First-principles data

With r2SCAN+rVV10, we obtain for polar orthorhombic (Pca21) ZrO2 with Gd on 12.5% of the cation sites and compensating vacancies on 3.12% of the O sites (clamped to the polar phase's (111) plane at 0% biaxial strain, in its own lowest orientation, one quasi-random Zr28Gd4O62 cell) an ECN(Gd) of 6.9, a mean interatomic distance from Gd to its bonded neighbors of 2.332 Å, an ECN(Zr) of 6.5, a mean interatomic distance from Zr to its bonded neighbors of 2.138 Å, an ECN(O) of 3.3 and a mean interatomic distance from O to its bonded neighbors of 2.152 Å.
Calculations on polar orthorhombic (Pca21) Hf0.5Zr0.5O2 with Gd on 12.5% of the cation sites and compensating vacancies on 3.12% of the O sites (clamped to the polar phase's (001) plane at 0% biaxial strain, in its own lowest orientation, one quasi-random Hf14Zr14Gd4O62 cell) with r2SCAN+rVV10 yield an ECN(Gd) of 6.8, a mean interatomic distance from Gd to its bonded neighbors of 2.320 Å, an ECN(Hf) of 6.5, a mean interatomic distance from Hf to its bonded neighbors of 2.122 Å, an ECN(Zr) of 6.6 and a mean interatomic distance from Zr to its bonded neighbors of 2.144 Å.